Computed values

GGA-PBE run on monoclinic NbO4Y (space group P2_1/c), uniaxially strained by +2.4% along [001] finished: cell length a = 5.916 Å, unit-cell parameter b = 4.926 Å, lattice constant c = 5.966 Å, crystallographic density Dx = 5.060 g/cm^3, mean nearest-neighbor separation = 2.023 Å, distance from niobium to the closest atom in its first coordination shell = 1.946 Å; vs experiment: unstrained NbO4Y (C2/c): density = 5.52 g/cm³
GGA-PBE run on tetragonal Mg2PbS5Sn2 (space group I4/mmm), (001) in-plane biaxial strain of +1% finished: cell length a = 4.098 Å, lattice constant c = 27.92 Å, crystallographic density Dx = 4.628 g/cm^3, mean nearest-neighbor separation = 2.636 Å, distance from magnesium to the closest atom in its first coordination shell = 2.496 Å, longest Mg–neighbour distance in the first coordination sphere = 2.899 Å
GGA-PBE run on PtNiSi (space group F-43m) finished: cell length a = 5.617 Å, crystallographic density Dx = 10.57 g/cm^3, mean nearest-neighbor separation = 2.432 Å, distance from silicon to the closest atom in its first coordination shell = 2.432 Å, longest Si–neighbour distance in the first coordination sphere = 2.432 Å
GGA-PBE run on monoclinic O6SbSr2V (space group Pm), uniaxially strained by +1% along [100] finished: cell length a = 3.922 Å, unit-cell parameter b = 6.135 Å, lattice constant c = 7.067 Å, crystallographic density Dx = 4.507 g/cm^3, mean nearest-neighbor separation = 1.997 Å, distance from strontium to the closest atom in its first coordination shell = 2.540 Å
GGA-PBE run on tetragonal AlInMnNi (space group P4/mmm), (001) in-plane biaxial strain of +2% finished: cell length a = 2.984 Å, lattice constant c = 13.32 Å, crystallographic density Dx = 7.148 g/cm^3, mean nearest-neighbor separation = 2.632 Å, distance from manganese to the closest atom in its first coordination shell = 2.639 Å, longest Mn–neighbour distance in the first coordination sphere = 2.991 Å
GGA-PBE run on orthorhombic C3N5Nb8 (space group Pmmm), (001) in-plane biaxial strain of +0.5% finished: cell length a = 3.151 Å, unit-cell parameter b = 4.447 Å, lattice constant c = 12.62 Å, crystallographic density Dx = 7.975 g/cm^3, mean nearest-neighbor separation = 2.200 Å, distance from niobium to the closest atom in its first coordination shell = 2.155 Å
GGA-PBE run on SiGe (space group Cm), at 3 GPa finished: cell length a = 14.06 Å, unit-cell parameter b = 3.929 Å, lattice constant c = 6.445 Å, crystallographic density Dx = 3.788 g/cm^3, mean nearest-neighbor separation = 2.374 Å, distance from germanium to the closest atom in its first coordination shell = 2.363 Å
GGA-PBE run on Y2O3 (space group R-3c), -2.4% biaxial strain in the (11-20) plane finished: cell length a = 5.729 Å, lattice constant c = 14.82 Å, crystallographic density Dx = 5.229 g/cm^3, mean nearest-neighbor separation = 2.217 Å, distance from oxygen to the closest atom in its first coordination shell = 2.216 Å, longest O–neighbour distance in the first coordination sphere = 2.360 Å; vs experiment: unstrained Y2O3 (cubic, Mn2O3 type, Ia-3): density = 5.01 g/cm³ (X-ray cell dimensions)
GGA-PBE run on tetragonal Ba2NbO6Sn (space group P4/mmm), pressure: 15 GPa finished: cell length a = 4.041 Å, lattice constant c = 8.127 Å, crystallographic density Dx = 7.286 g/cm^3, mean nearest-neighbor separation = 2.182 Å, distance from niobium to the closest atom in its first coordination shell = 2.000 Å, longest Nb–neighbour distance in the first coordination sphere = 2.021 Å
PBE+D3(BJ) run on W2S3Se (space group Pmm2) finished: cell length a = 3.183 Å, unit-cell parameter b = 12.32 Å, lattice constant c = 5.509 Å, crystallographic density Dx = 8.340 g/cm^3, mean nearest-neighbor separation = 2.427 Å
GGA-PBE run on rhombohedral NbSc2Se6Ta (space group R3), (0001) in-plane biaxial strain of +3% finished: cell length a = 6.510 Å, lattice constant c = 19.11 Å, crystallographic density Dx = 5.947 g/cm^3, mean nearest-neighbor separation = 2.670 Å, distance from tantalum to the closest atom in its first coordination shell = 2.654 Å, longest Ta–neighbour distance in the first coordination sphere = 2.665 Å
PBE+U run on BaMn2F7 (space group C2/c) finished: cell length a = 11.03 Å, unit-cell parameter b = 10.06 Å, lattice constant c = 5.934 Å, cell angle beta (conventional cell) = 118.6 degrees
GGA-PBE run on orthorhombic Cu6GeSn (space group Pmm2), uniaxially strained by +1.6% along [010] finished: cell length a = 4.264 Å, unit-cell parameter b = 5.627 Å, lattice constant c = 4.635 Å, crystallographic density Dx = 8.550 g/cm^3, mean nearest-neighbor separation = 2.630 Å, distance from germanium to the closest atom in its first coordination shell = 2.624 Å
GGA-PBE run on MnFe2PdNi8 (space group P4mm), -0.75% uniaxial strain along [001] finished: cell length a = 3.616 Å, lattice constant c = 10.65 Å, crystallographic density Dx = 8.854 g/cm^3, mean nearest-neighbor separation = 2.509 Å, distance from palladium to the closest atom in its first coordination shell = 2.557 Å, longest Pd–neighbour distance in the first coordination sphere = 2.590 Å
PBE+D3(BJ) run on trigonal S5Te3W4 (space group P3m1), uniaxially strained by +2% along [1-100] finished: cell length a = 3.319 Å, lattice constant c = 25.43 Å, crystallographic density Dx = 8.862 g/cm^3, mean nearest-neighbor separation = 2.519 Å, distance from sulfur to the closest atom in its first coordination shell = 2.416 Å, longest S–neighbour distance in the first coordination sphere = 2.454 Å
GGA-PBE run on cubic NiSi2 (space group Fm-3m), uniaxially strained by -2% along [111] finished: cell length a = 5.428 Å, crystallographic density Dx = 4.773 g/cm^3, mean nearest-neighbor separation = 2.329 Å, distance from silicon to the closest atom in its first coordination shell = 2.329 Å, longest Si–neighbour distance in the first coordination sphere = 2.358 Å, mean lateral strain ε_lat = 0.572 %; vs experiment: unstrained NiSi2 (cubic, Fm-3m): a = 5.416 Å, density = 4.83 g/cm³ (298 K)
PBE+D3(BJ) run on monoclinic GaNbSe4 (space group P2/m), (100) in-plane biaxial strain of +1.6% finished: cell length a = 5.704 Å, unit-cell parameter b = 3.562 Å, lattice constant c = 6.618 Å, crystallographic density Dx = 5.916 g/cm^3, mean nearest-neighbor separation = 2.565 Å, distance from gallium to the closest atom in its first coordination shell = 2.544 Å
GGA-PBEsol run on RuNiAl2 (space group P4/mmm), +2% biaxial strain in the (110) plane finished: cell length a = 2.984 Å, lattice constant c = 5.790 Å, crystallographic density Dx = 6.890 g/cm^3, mean nearest-neighbor separation = 2.531 Å, distance from nickel to the closest atom in its first coordination shell = 2.531 Å, longest Ni–neighbour distance in the first coordination sphere = 2.984 Å
GGA-PBE run on SnSi6C7 (space group R3m), -1% biaxial strain in the (11-20) plane finished: cell length a = 3.145 Å, lattice constant c = 54.07 Å, crystallographic density Dx = 3.967 g/cm^3, mean nearest-neighbor separation = 1.892 Å, distance from tin to the closest atom in its first coordination shell = 2.047 Å, longest Sn–neighbour distance in the first coordination sphere = 2.190 Å
rev-vdW-DF2 run on hexagonal MoSe4Sn (space group P-6m2), (0001) in-plane biaxial strain of +1.5% finished: cell length a = 3.573 Å, lattice constant c = 12.64 Å, crystallographic density Dx = 6.301 g/cm^3, mean nearest-neighbor separation = 2.665 Å, distance from molybdenum to the closest atom in its first coordination shell = 2.604 Å, longest Mo–neighbour distance in the first coordination sphere = 2.604 Å
GGA-PBE run on monoclinic GeO3Zn (space group C2/c), uniaxially strained by +2.4% along [001] finished: cell length a = 10.34 Å, unit-cell parameter b = 9.561 Å, lattice constant c = 5.622 Å, crystallographic density Dx = 4.818 g/cm^3, mean nearest-neighbor separation = 1.824 Å, distance from oxygen to the closest atom in its first coordination shell = 1.776 Å
PBE+D3(BJ) run on trigonal In8S2Se3Te3 (space group P3m1) finished: cell length a = 4.109 Å, lattice constant c = 33.68 Å, crystallographic density Dx = 5.403 g/cm^3, mean nearest-neighbor separation = 2.701 Å, distance from sulfur to the closest atom in its first coordination shell = 2.590 Å, longest S–neighbour distance in the first coordination sphere = 2.595 Å
GGA-PBEsol run on orthorhombic AuCl2Na (space group Amm2), pressure: 3 GPa (remark: doubtful) finished: cell length a = 3.979 Å, longest Na–neighbour distance in the first coordination sphere = 3.096 Å
GGA-PBEsol run on Y6ScInN8 (space group C2/m), +1% biaxial strain in the (001) plane finished: cell length a = 22.28 Å, unit-cell parameter b = 3.425 Å, lattice constant c = 5.851 Å, crystallographic density Dx = 6.017 g/cm^3, mean nearest-neighbor separation = 2.378 Å, distance from scandium to the closest atom in its first coordination shell = 2.325 Å